Simulation summary

Compound, System, Method, Remark, Result
gaseous CBrI2, name: bromodiiodomethyl radical, binary-encounter-Bethe (BEB) theory on G0W0 levels//ωB97X-D3(BJ), not checked against measurements, total electron-impact ionization cross section at 50 eV 17.2 Å²; total electron-impact ionization cross section at 70 eV 17.0 Å²; total electron-impact ionization cross section at 100 eV 15.7 Å²; total electron-impact ionization cross section at 200 eV 11.5 Å²; total electron-impact ionization cross section at 500 eV 6.33 Å²; total electron-impact ionization cross section at 1000 eV 3.74 Å²
"indium gallium oxide (amorphous, 2 In per 1 Ga)", "In atom (bonded to 6 O at 2.06 to 2.44 Å), defect-free, quenched sample 7", DFT-r2SCAN, "such values missed their lab check, which had only other elements; a learned potential made the glass", QCC C_Q for In-115 -183 MHz; asymmetry parameter η of the electric field gradient tensor 0.40
the aqueous oxidation of the Ge-Sn bond of GeH2(OH)-SnH3 (a cluster model of GeSn) by peracetic acid, "3 further explicit waters, etchant at 1 mol/L, one-step oxidation", PBE0-D3(BJ)/SMD//B3LYP-D4, this method missed its lab check; the change with temperature is unreliable; another saddle is lower in this method, decadic logarithm of the Eyring–Polanyi rate per bond in s⁻¹ at 80 °C with etchant at 1 mol dm⁻³ -4.3
"H-adsorbed cubic TaN(100) (θ = 2.6 H/nm², initially adsorbate-free surface)", "removal of one surface atom as TaH(g), 0.77 nm² cell", RPBE//r2SCAN+rVV10, not checked against measurements; an upper bound; r2SCAN+rVV10's magnetism here may be an artefact; the starting surface has a lower form, "lowest removal energy found among the sites, with any ligands supplied by the surface 7.65 eV"
A-type La₂O₃, "substitutional Ni on the La site, net spin 5 μB at charge +2 and 4 μB at charge +1", DD-r2SCAN, the same atoms are lower as another defect; the spin is unsure; such values missed their lab check, structural relaxation energy of the q = +2 state from the atomic positions of the q = +1 state 1.08 eV; structural relaxation energy of the q = +1 state from the atomic positions of the q = +2 state 1.32 eV
O_i point defect near the SiO₂-on-Si₃N₄ interface, "3.0 Å into the amorphous SiO2 from interface 1, bonded to 2 Si at charge 0, bonded to 2 Si at charge -2", TASK, one site in one model; shallow levels aren't counted; the defect moves or rebonds away from this site; its depth differs with its charge, most stable defect charge state with the Fermi energy at the amorphous Si₃N₄ valence-band edge 0.00 e; stable charge q with the Fermi energy at the amorphous Si₃N₄ conduction-band edge -2 e
reaction Mo(N(CH3)2)2N* → Mo(N(CH3)2)2* + N* on Mo/N-terminated β-Mo2N(001), -, optB88-vdW//rev-vdW-DF2, this method puts whole depositions too far uphill, reaction energy at infinite separation of the adsorbed species 0.21 eV
P diffusion along the coincidence interface of Cu(111) with bcc Ta(110), "matched at 14:10 surface cells, rotated by 10.2°, Ta strained by 3.1% and -2.7%", DFT-r2SCAN, this method missed its lab check; an idealized interface, energy of substitutional P above the most favourable P configuration there 0.00 eV; ΔE(P_Cu–V_Cu) vs. the lowest-energy P configuration there 0.17 eV; relative stability of the P interstitial/interstitialcy (energy above the lowest-energy P state there) 0.12 eV